According to DFT-r2SCAN, ZrHf<sub>2</sub>N<sub>2</sub> in #166 has a colour CIELAB (L*) of 78, a colour CIELAB (a*) of 2, a colour CIELAB (b*) of 6 and a colour CIELAB (C*) of 6.

At the DFT-HSE06 level, Mn2TiS4 in C2/m shows a calculated band gap of 0.69 eV.

According to DFT-r2SCAN, AuPd<sub>2</sub>Sb in #225 has a shear modulus of 20.5 GPa, a Young's modulus of 58.6 GPa, a Poisson ratio of 0.43, a density of 12.8 g/cm³, a hydrostatic bulk modulus of 146 GPa and a universal anisotropy index of 5.8.

According to DFT-r2SCAN, Cu<sub>8</sub>Mn in #139 has an elastic constant (C11) of 247 GPa, an elastic constant (C12) of 71.4 GPa, an elastic constant (C13) of 133 GPa, an elastic constant (C33) of 188 GPa, an elastic constant (C44) of 88.7 GPa and an elastic constant (C66) of 26.4 GPa.

According to r²SCAN+U, MoAlF<sub>6</sub> in #225 has an energy above hull of 25 meV/atom and a density of 3.43 g/cm³.

According to DFT-r2SCAN, AlCr<sub>5</sub>Ta<sub>6</sub> in #71 has a nearest neighbours (Ta–Cr) of 2.64 Å and a nearest neighbours (Ta–Al) of 2.73 Å.

According to DFT-r2SCAN, Sn<sub>2</sub>PdIrLa in #129 has a colour CIELAB (L*) of 75, a colour CIELAB (a*) of -1, a colour CIELAB (b*) of 5 and a colour CIELAB (C*) of 5.

According to r²SCAN+rVV10, CoK<sub>4</sub>P<sub>2</sub>S<sub>8</sub> in #2 has a Neel temperature of 0.66 K, a mean field temperature of 1.7 K, a Curie Weiss temperature of -1.7 K, a magnon bandwidth of 0.87 meV and a fastest magnon speed of 0.71 km/s.

According to r²SCAN+rVV10 shifted to the HSE06 gap, Ag<sub>3</sub>Fr<sub>3</sub>As<sub>2</sub> in #166 has a calculated onset above band gap of 0.07 eV, an onset of direct absorption at 10 per μm of 2.47 eV, a direct absorption at 589 nm of 1.7 per μm and an efficiency of an ideal solar cell 0.5 μm thick by direct absorption of 20.6 %.

According to r²SCAN shifted to the HSE06 gap, Bi13O20 in I23 has a refractive index at long wavelengths of 2.35, an electronic permittivity of 5.54, a refractive index at 589 nm of 2.48, an onset of direct absorption at 1 per μm of 2.50 eV, a calculated onset above band gap of 0.97 eV and an onset of direct absorption at 10 per μm of 4.18 eV.

At the r²SCAN+rVV10 level, CeSeCl in #14 shows an other spins edge below the valence band top of 1.08 eV and an other spins edge above the conduction band bottom of 0.70 eV.

According to DFT-r2SCAN, Pd<sub>16</sub>B<sub>3</sub> in #15 has a volume of 13.9 Å³ per atom.

According to DFT-r2SCAN, Ga<sub>6</sub>Ag<sub>2</sub>Ba in #71 has a volume of 21.5 Å³ per atom.

At the r²SCAN+U level, MgV<sub>2</sub>O<sub>10</sub>P<sub>2</sub> in #1 shows an electron density of states mass of 4.6 m_e, an effective density of conduction states at 300 K of 2.5e+20 per cm³, a distance to the next conduction band of its spin of 0.01 eV, a distance to the conduction bottom of the other spin of 0.83 eV, a hole mass of 6.4 m_e and a hole density of states mass of 7.2 m_e.

At the r²SCAN+rVV10 shifted to the HSE06 gap level, Ga<sub>6</sub>CaSe<sub>10</sub> in #5 shows a calculated onset above band gap of 0.27 eV, an onset of direct absorption at 10 per μm of 3.60 eV, a direct absorption at 589 nm of 0.00 per μm and an efficiency of an ideal solar cell 0.5 μm thick by direct absorption of 9.6 %.

At the DFT-r2SCAN level, CrSbSe in P213 shows a net moment of 1.00 μB per atom.